First-principles data

Within rev-vdW-DF2, the band of the torsion of OH bonded to Si (one mode per cell) at the reacting site after the step Hf-O-H* + HfCl4 → Hf-O-HfCl3* + HCl (earlier: HfCl4 binds at O-H and loses Cl as HCl, then H2O replaces the grafted group's Cl with OH, releasing HCl (three times)) on OH-terminated α-cristobalite SiO2(101) with 4.9 single Si-OH groups per nm² (1.6 nm² supercell) (remark: such values missed their lab check in r2SCAN+rVV10; the product may have lower forms; less sure, as it couples to atoms that were held) is found to have a harmonic frequency ω of 498 1/cm.